{"compound": "a 5-atom Cu cluster on Si(100)-(2×1), with one NH2 and one H on each dimer, and every NH2 on the same side of the row", "system": "unreacted with the surface", "method": "rev-vdW-DF2", "remark": "the same calculation in r2SCAN+rVV10 missed its lab check; an atom lies within the surface; may include a change of the surface itself; rests on an intact structure that is metastable against reacting with the surface", "energy of the heaped or upright form less the flat-lying form [eV]": -0.18}
{"compound": "gas-phase dissociative ionization e⁻ + nBuNH2 → CH3CH2CH2CHNH2⁺ + H + 2 e⁻", "system": "parent molecule: butylamine", "method": "B2GP-PLYP-D3(BJ)//ωB97X-D3(BJ)", "remark": "this method's mean absolute error is over its lab check's limit", "minimum energy thermochemically required for the reaction at 0 K [eV]": 9.26}
{"compound": "interstitial C at the Σ7 (321)[-111] symmetric tilt grain boundary in CsCl-type NiAl", "system": "Γ = 1/0.92 atoms/nm²", "method": "PBEsol", "remark": "not checked against measurements", "solute-induced change in the work of separation per solute atom in the Rice-Wang model, lowest-energy site on either fracture surface (negative = embrittling) [eV]": 0.28}
{"compound": "amorphous In2O3", "system": "O atom (bonded to 4 In at 2.22 to 2.47 Å), defect-free, quenched sample 4", "method": "HSE06 on r2SCAN geometries", "remark": "such values missed their lab check; a learned potential made the glass", "¹⁷O quadrupole coupling C_Q (eQV_zz/h) [MHz]": -2.94}
{"compound": "bare molybdenum(110)", "system": "reaction C2H3O* → CH3* + CO* at a full inhibitor layer of acetic acid (bound by AcOH → C2H3O* + O* + ½ H2; 3.9 per nm²), A = 1.54 nm² per cell", "method": "transition-state theory on r2SCAN+rVV10", "remark": "this method missed its lab check on layers' densities and losses", "k_B T² d ln k_fwd/dT at 250 °C [eV]": 1.31, "log10 of the forward-reaction A-factor (in 1/s) at 250 °C": 12.8, "log10[k₊ (s⁻¹)] for the forward reaction at 250 °C": 0.2, "log10 of the forward turnover frequency in s⁻¹ at 250 °C, neglecting the reverse reaction": 0.2}
{"compound": "monoclinic HfO2 (P21/c) alloyed with La and P at 9.38% and 9.38% of the metal sites, respectively", "system": "0 GPa, Hf26La3P3O64 quasirandom supercell, single configuration", "method": "r2SCAN+rVV10", "mean q_B(La) [e]": 2.15, "mean q_B(Hf) [e]": 2.72, "mean q_B(P) [e]": 3.87, "mean q_B(O) [e]": -1.39}
{"compound": "amorphous Ta2O5 with 4.7 OH/nm²", "system": "reaction O-H* + Ru(EtCp)2 → O-Ru(EtCp)* + EtCpH (Ru(EtCp)2 = bis(ethylcyclopentadienyl)ruthenium) at a full inhibitor layer of acetylacetone (enol) (bound by Hacac + OH* → C5H7O2* + H2O; 3.1 per nm²), less one molecule per cell,, A = 1.27 nm² per cell", "method": "r2SCAN+rVV10", "remark": "one patch of a glass that a learned potential made; the slab has a lower form", "Bader partial charge on the reacting O atom in the transition-state structure [e]": -1.25, "Bader partial charge on the reacting H atom in the transition-state structure [e]": 0.44, "Bader partial charge on the reacting Ru atom in the transition-state structure [e]": 0.79, "Bader partial charge on the reacting C atom in the transition-state structure [e]": -0.20}
{"compound": "an isolated pair of neutral Sr and Cd atoms", "system": "lowest electronic state found", "method": "scalar-relativistic r2SCAN", "highest occupied molecular orbital (HOMO) energy at r = 0.3 Å [eV]": -4.19, "highest occupied molecular orbital (HOMO) energy at r = 0.35 Å [eV]": -3.57, "highest occupied molecular orbital (HOMO) energy at r = 0.4 Å [eV]": -2.95, "highest occupied molecular orbital (HOMO) energy at r = 0.45 Å [eV]": -3.48, "highest occupied molecular orbital (HOMO) energy at r = 0.5 Å [eV]": -3.87, "highest occupied molecular orbital (HOMO) energy at r = 0.6 Å [eV]": -3.28}
{"compound": "the gas-phase dissociative ionization e⁻ + SnFBr → SnF + Br⁺ + 2 e⁻", "method": "B2GP-PLYP-D3(BJ)//ωB97X-D3(BJ)", "remark": "not checked against measurements", "minimum energy thermochemically required for the reaction at 0 K [eV]": 15.16}
{"compound": "clean m-HfO2(001)", "system": "C atom (in CH3O; bonded to 3 H and O) of reacted MeOH (split into CH3O (on Hf) and H (on O)), areal coverage of 0.95 per square nanometer", "method": "HSE06 ΔSCF on r2SCAN+rVV10 geometries", "remark": "its lab check passed, but had no case like this; the surface is metastable, as it has a lower form; other products may be lower", "C 1s binding energy (referenced to the vacuum level of the adsorbate-free surface, calibrated to one measured line) [eV]": 291.79}
{"compound": "solid Rh(C6H10)(C5H5) (C6H10 has SMILES C=C(C)C(=C)C)", "system": "hypothetical molecular crystal, P21/c, primitive cell containing 4 f.u., structure prototype: the Co analog", "method": "r2SCAN+rVV10//rev-vdW-DF2", "remark": "the same calculation in rev-vdW-DF2 missed its lab check on differences between like compounds", "static sublimation energy without vibrational contributions [kJ mol⁻¹]": 94.9, "ΔH_sub(298 K) estimated as ΔE_static − 2RT [kJ mol⁻¹]": 89.9}
{"compound": "N-substituted 2H-WS2 (P63/mmc, 2.08% of S replaced, N_N = 7.7×10²⁰ cm⁻³)", "system": "layered bulk, periodic dopants (q = 0), undoped r2SCAN+rVV10 cell, w/o SOC", "method": "LAK on r2SCAN+rVV10 geometries", "remark": "the same calculation in HSE06 missed its lab check", "theoretical Δ(E_C − E_V) on doping for the host-like band edges [eV]": -0.109}